amorphous InGaZnO4 with a low mass density of 5.24 g cm⁻³, Zn atom (neighbours O at 1.93, 2.06, 2.18 and 2.30 Å; H at 1.78 Å; nearest metal Zn at 2.82 Å; 1.78 Å from the defect) at an O vacancy holding one H (charge 0; as H on metal; the missing O was bonded to 1 Ga and 2 Zn; nearest metals Ga at 1.8 Å, Zn at 1.9 Å, Zn at 2.1 Å, Zn at 2.8 Å and Zn at 3.8 Å) by HSE06 on r2SCAN geometries (remark: not checked against measurements; a learned potential made the glass; it may ionize in a larger cell; the isotropic part lacks core polarization; this form is never the stable one in HSE06) → zinc-67 isotropic hyperfine constant 53.2 MHz, smallest-magnitude principal value of the ⁶⁷Zn hyperfine tensor 50.7 MHz, ⁶⁷Zn hyperfine tensor eigenvalue of second-largest magnitude 51.0 MHz, ⁶⁷Zn HFC tensor principal value of greatest magnitude 57.8 MHz